According to r2SCAN meta-GGA, lanthanum platinum selenide (La6PtSe5) (C2/m, No. 12) has a unit-cell edge length a of 7.513 angstrom, a b of 12.96 angstrom and a lattice parameter c of 7.491 angstrom.